Computed values

When the recoil ejection of I from the surface of Si(111), with one H on each top Si atom, then modified (H replaced by I: 0.9 per nm²) (kick along the outward normal to the I atom, which has 1 I-Si bond to the surface and is outermost, 1.15 nm² cell at 0 K, one trajectory after a recoil of 4.247 eV) is calculated with r²SCAN molecular dynamics, the peak pull-back force F_max(I) is 2.01 eV/Å, the vertical rise Δz of I at maximum force is 0.85 Å, the polar ejection angle θ as the I clears the surface is 0 °, the E_kin,∥(I) on clearing the surface is 0.00 eV, the slab kinetic energy as the I atom clears the surface is 0.51 eV and the max atomic displacement (slab atoms, at the time of I escape) is 0.27 Å.